Computed values

With r2SCAN+rVV10, we obtain for monoclinic C15H10MnO7 [C2/c, monoclinic] a V_zz at the Mn nucleus of -1.66 ×10²¹ V/m², a quadrupole asymmetry parameter for manganese of 0.58, a size of the Mn NMR quadrupolar coupling C_Q of 13.2 MHz and a highest Mn NQR frequency of 3.75 MHz.
Calculations on C8H11NO2S [P-1] with r2SCAN+rVV10 yield a V_zz at the N nucleus of -10.2 ×10²¹ V/m², a quadrupole asymmetry parameter for nitrogen of 0.34, a size of the N NMR quadrupolar coupling C_Q of 5.06 MHz, a highest N NQR frequency of 4.22 MHz, a V_zz at the S nucleus of 3.76 ×10²¹ V/m² and a quadrupole asymmetry parameter for sulfur of 0.40.
With r2SCAN, we obtain for cubic Sc3SeS3 [I4_132, cubic] a V_zz at the S nucleus of 1.00 ×10²¹ V/m², a quadrupole asymmetry parameter for sulfur of 0.74, a size of the S NMR quadrupolar coupling C_Q of 1.67 MHz and a highest S NQR frequency of 0.911 MHz.
Calculations on tetragonal La2Pt3ZnP4 (lanthanum platinum zinc phosphide) [P-4m2, tetragonal] with r2SCAN yield a V_zz at the La nucleus of 3.69 ×10²¹ V/m², a quadrupole asymmetry parameter for lanthanum of 0.55, a size of the La NMR quadrupolar coupling C_Q of 18.4 MHz, a highest La NQR frequency of 3.81 MHz, a V_zz at the Zn nucleus of -2.57 ×10²¹ V/m² and a quadrupole asymmetry parameter for zinc of 0.00.
Calculations on tetragonal La-Sc-Zn compound La4ScZn [P4/mmm, tetragonal] with r2SCAN yield a V_zz at the Sc nucleus of 0.61 ×10²¹ V/m², a quadrupole asymmetry parameter for scandium of 0.00, a size of the Sc NMR quadrupolar coupling C_Q of 3.26 MHz, a highest Sc NQR frequency of 0.700 MHz, a V_zz at the Zn nucleus of -1.37 ×10²¹ V/m² and a quadrupole asymmetry parameter for zinc of 0.00.
With r2SCAN+rVV10, we obtain for TlZnAsSe3 [P21/m] a V_zz at the As nucleus of -7.41 ×10²¹ V/m², a quadrupole asymmetry parameter for arsenic of 0.18, a size of the As NMR quadrupolar coupling C_Q of 55.7 MHz and a highest As NQR frequency of 28.0 MHz.
Calculations on tetragonal Ag8Te (silver telluride) [I4/mmm, tetragonal] with r2SCAN yield a V_zz at the Te nucleus of -17.4 ×10²¹ V/m² and a quadrupole asymmetry parameter for tellurium of 0.00.
Calculations on tetragonal Ru-Ir-Pd-Pt compound RuIrPdPt [P4mm, tetragonal] with r2SCAN yield a V_zz at the Ru nucleus of -1.62 ×10²¹ V/m², a quadrupole asymmetry parameter for ruthenium of 0.00, a size of the Ru NMR quadrupolar coupling C_Q of 18.0 MHz, a highest Ru NQR frequency of 5.39 MHz, a V_zz at the Pd nucleus of 2.61 ×10²¹ V/m² and a quadrupole asymmetry parameter for palladium of 0.00.
With r2SCAN+U+rVV10, we obtain for cubic Rb2NaVBr6 (rubidium sodium vanadium bromide) [Fm-3m, cubic] a V_zz at the Rb nucleus of 0.184 ×10²¹ V/m², a quadrupole asymmetry parameter for rubidium of 0.00, a size of the Rb NMR quadrupolar coupling C_Q of 0.594 MHz, a highest Rb NQR frequency of 0.297 MHz, a V_zz at the Na nucleus of 0.00 ×10²¹ V/m² and a V_zz at the V nucleus of 7.15 ×10²¹ V/m².
Calculations on tetragonal Cd-Bi compound CdBi2 [I4/mmm, tetragonal] with r2SCAN+rVV10 yield a V_zz at the Cd nucleus of -14.0 ×10²¹ V/m², a quadrupole asymmetry parameter for cadmium of 0.00, a V_zz at the Bi nucleus of -14.4 ×10²¹ V/m², a quadrupole asymmetry parameter for bismuth of 0.00, a size of the Bi NMR quadrupolar coupling C_Q of 147 MHz and a highest Bi NQR frequency of 24.4 MHz.
Calculations on tetragonal SrNiGe2Si [I4mm, tetragonal] with r2SCAN yield a V_zz at the Si nucleus of -3.11 ×10²¹ V/m² and a quadrupole asymmetry parameter for silicon of 0.00.
Calculations on monoclinic Ga(NH3)2Cl3 [C2/m, monoclinic] with r2SCAN+rVV10 yield a V_zz at the Ga nucleus of 12.1 ×10²¹ V/m², a quadrupole asymmetry parameter for gallium of 1, a size of the Ga NMR quadrupolar coupling C_Q of 50.1 MHz, a highest Ga NQR frequency of 28.9 MHz, a V_zz at the N nucleus of -3.22 ×10²¹ V/m² and a quadrupole asymmetry parameter for nitrogen of 0.13.
With r2SCAN, we obtain for La2Pd4In3 [Cmce] a V_zz at the La nucleus of -5.74 ×10²¹ V/m², a quadrupole asymmetry parameter for lanthanum of 0.81, a size of the La NMR quadrupolar coupling C_Q of 28.6 MHz and a highest La NQR frequency of 5.70 MHz.
Calculations on rhombohedral GaAlSb2 (gallium aluminum antimonide) [R3m, rhombohedral] with r2SCAN+rVV10 yield a V_zz at the Ga nucleus of 0.00 ×10²¹ V/m², a V_zz at the Al nucleus of 0.034 ×10²¹ V/m², a quadrupole asymmetry parameter for aluminum of 0.00, a size of the Al NMR quadrupolar coupling C_Q of 0.120 MHz and a highest Al NQR frequency of 0.036 MHz.
Calculations on Ga2Al [C2/m] with r2SCAN yield a V_zz at the Ga nucleus of -5.49 ×10²¹ V/m², a quadrupole asymmetry parameter for gallium of 0.05, a size of the Ga NMR quadrupolar coupling C_Q of 22.7 MHz, a highest Ga NQR frequency of 11.4 MHz, a V_zz at the Al nucleus of 0.26 ×10²¹ V/m² and a quadrupole asymmetry parameter for aluminum of 0.47.
Calculations on Ta6VMo [I4/mmm] with r2SCAN yield a V_zz at the V nucleus of 0.63 ×10²¹ V/m², a quadrupole asymmetry parameter for vanadium of 0.25, a size of the V NMR quadrupolar coupling C_Q of 0.794 MHz, a highest V NQR frequency of 0.169 MHz, a V_zz at the Mo nucleus of -1.98 ×10²¹ V/m² and a quadrupole asymmetry parameter for molybdenum of 0.04.